r2SCAN gives a (0001)-oriented surface of Rh-Al compound Rh<sub>3</sub>Al [P6<sub>3</sub>/mmc] (d<sub>slab</sub> = 4.3 Å) an electron work function of 4.80 eV. PBEsol predicts that the α-molybdenum diboride(10-11) surface [P6/mmm] (d<sub>slab</sub> = 4.1 Å) has an electron work function of 4.93 eV. r2SCAN predicts that a (110)-oriented surface of Ti-Rh-Co-Al compound TiRhCoAl [P4mm] (d<sub>slab</sub> = 8.5 Å) has an electron work function of 4.58 eV. PBEsol gives the (11-20) surface of ZrTiNbN3 [P3m1] (4.6 Å film) an electron work function of 3.41 eV. PBE gives a (110)-oriented surface of Ni-Rh-Cu-Al compound NiRhCuAl [Pmm2] (d<sub>slab</sub> = 4.3 Å) an electron work function of 4.86 eV. PBEsol gives a (101)-oriented surface of Ru-Cu-Al compound RuCuAl<sub>4</sub> [P4/mmm] (d<sub>slab</sub> = 13.4 Å) an electron work function of 4.41 eV. PBE predicts that a (100)-oriented surface of Ta-Re compound TaRe [Cmmm] (d<sub>slab</sub> = 11.0 Å) has an electron work function of 3.98 eV. PBE predicts that the fluorite-type titanium(II) hydride(111) surface (d<sub>slab</sub> = 7.7 Å) has an electron work function of 4.15 eV. PBEsol gives the (100) surface of InSb [Imm2] (8.4 Å film) an electron work function of 4.45 eV. Measurements on InSb (zinc blende, F-43m) find a work function of 4.77 eV. PBE gives a (110)-oriented surface of Li-Mg-Pt compound LiMg<sub>2</sub>Pt [Fm-3m] (d<sub>slab</sub> = 4.5 Å) an electron work function of 3.53 eV. optB88-vdW predicts that the (0001) surface of Ru2Ir [P-3m1] (6.6 Å film) has an electron work function of 5.35 eV. r2SCAN gives an atomically thin sheet of HfSnSe<sub>2</sub>Te<sub>2</sub> [Pm] (layer number N = 1) (remark: doubtful) an electron work function of 5.53 eV. rSCAN predicts that a (0001)-oriented surface of indium metal (In) [P6<sub>3</sub>/mmc] (d<sub>slab</sub> = 5.4 Å) has an electron work function of 4.22 eV. Measurements on In (phase not stated) find a work function of 4.12 eV (polycrystal or average over low-index faces). PBE gives the (100) surface of PdNiGeSi [Pmn21] (5.2 Å film) an electron work function of 4.47 eV. PBE gives a (010)-oriented surface of Hf-Cu-Al compound Hf<sub>2</sub>CuAl<sub>3</sub> [Cm] (d<sub>slab</sub> = 4.3 Å) an electron work function of 4.52 eV. r2SCAN gives a (010)-oriented surface of nickel monogermanide (NiGe) [Pmmn] (d<sub>slab</sub> = 8.4 Å) an electron work function of 4.76 eV. r2SCAN gives the MnP-type nickel monosilicide(001) surface [Pnma] (d<sub>slab</sub> = 8.3 Å) an electron work function of 4.46 eV. Experiment gives NiSi (Pnma) a work function of 4.82 eV. vdW-DF-cx predicts that the TiHfCN(11-20) surface [R3m] (d<sub>slab</sub> = 6.3 Å) has an electron work function of 3.12 eV. PBE gives a (100)-oriented surface of Au-Cu-Sn compound Au<sub>3</sub>CuSn<sub>4</sub> [C2/m] (d<sub>slab</sub> = 11.0 Å) an electron work function of 4.50 eV. r2SCAN predicts that the MnP-type platinum monogermanide(001) surface (d<sub>slab</sub> = 6.1 Å) has an electron work function of 4.76 eV. r2SCAN+D4 predicts that an In<sub>Zn</sub> center in a sheet of zinc gallium sulfide (ZnGa<sub>2</sub>S<sub>4</sub>) (1 in every 4 substituted) has an electron work function of 3.50 eV. rSCAN gives a (111)-oriented surface of aluminium (Al) [Fm-3m] (d<sub>slab</sub> = 11.5 Å) an electron work function of 4.21 eV. In experiments on the (111) surface of Al (Fm-3m), the work function is 4.18 eV ((111) face). r2SCAN+D3(BJ) gives an atomically thin sheet of NbSnS<sub>3</sub>Se [Cm] (layer number N = 1) an electron work function of 5.59 eV. PBEsol gives a slab cut parallel to the (010) plane of titanium monosilicide (TiSi) (~12 Å thick) an electron work function of 3.67 eV.